Formula, Symmetry, Case, Functional, red-green coordinate a* minus yellow-blue coordinate b*
Th3In, "Pm-3m, #221", -, r2SCAN meta-GGA, -0.4
Zr5Bi, "R32, #155", -, r2SCAN meta-GGA, -1.6
Mn6Fe7, "I4/mmm, #139", -, r2SCAN meta-GGA, 3.1
Sc7In3, "Immm, #71", "wavelength: 633, thickness: 10", DFT (PBEsol), -0.2
Sr2AgIn3, "Cm, #8", -, r2SCAN meta-GGA, -6.9
Rh2ZrSi, "Cmcm, #63", -, r2SCAN meta-GGA, -3.4
Cr2Mn3Ga, P-3m1, -, r2SCAN meta-GGA, 13.3
L10 FePd, -, -, r2SCAN meta-GGA, -2.5
Sr2ZnAl, "R3m, #160", -, r2SCAN meta-GGA, -8.9
Mg4Zr3, "I4/mmm, #139", -, r2SCAN meta-GGA, -0.4
CuGePSe, R3m, -, r2SCAN meta-GGA, 0.5
HfTiN, Cmmm, -, r2SCAN meta-GGA, -0.9
Ti3BiTe, "P21/m, #11", -, r2SCAN meta-GGA, -0.8
TiRu3O8, "Immm, #71", -, r2SCAN meta-GGA, 1.7
CrGa2, P4/mmm, -, r2SCAN meta-GGA, 6.5
Nb8V, "I4/mmm, #139", -, r2SCAN meta-GGA, 0.3